Computed values

GGA-PBE predicts that a Fe_Si center in hexagonal SiGe (P-6m2) (1 out of 18) has a net spin magnetization integrated over the cell of 1.925 Bohr magnetons and a maximum site-projected spin moment of 1.950 Bohr magnetons.
r²SCAN gives an I_Te center in cubic Mg3ZnTe4 (P-43m) (1 out of 16) (remark: doubtful) a net spin magnetization integrated over the cell of 0.249 Bohr magnetons and a maximum site-projected spin moment of 0.038 Bohr magnetons.
DFT-LDA predicts that a neutral V_Ni center in rhombohedral MgNiO2 (R-3m) (cell size N_atoms = 28) has a net spin magnetization integrated over the cell of 13.9 Bohr magnetons and a maximum site-projected spin moment of 1.619 Bohr magnetons.
GGA-PBEsol gives a N_O center (site 2 of 6) in orthorhombic Hf3ZrO8 (Pmm2) (1 out of 16) a net spin magnetization integrated over the cell of 1 Bohr magnetons and a maximum site-projected spin moment of 0.492 Bohr magnetons.
PBE+D3(BJ) gives a neutral F interstitial in Li4NF (I41/a) (24-atom cell) a net spin magnetization integrated over the cell of 1 Bohr magnetons and a maximum site-projected spin moment of 0.111 Bohr magnetons.
GGA-PBEsol gives In substituting for Si in ZrSiC2 (R3m) (1 in 7) (remark: doubtful) a net spin magnetization integrated over the cell of 0.153 Bohr magnetons and a maximum site-projected spin moment of 0.007 Bohr magnetons.
GGA-PBE predicts that a Bi_Cd center (site 2 of 3) in trigonal Cd3Zn3S4Se2 (P3m1) (1 out of 9) (remark: doubtful: the moment doesn't fit the electron count, so bands are partly filled on this k-mesh) has a net spin magnetization integrated over the cell of 0.778 Bohr magnetons and a maximum site-projected spin moment of 0.124 Bohr magnetons.
DFT-LDA gives a Na_Sr center in trigonal SrInAs (P3m1) (16.7% Na doping) (remark: doubtful) a net spin magnetization integrated over the cell of 0.218 Bohr magnetons and a maximum site-projected spin moment of 0.014 Bohr magnetons.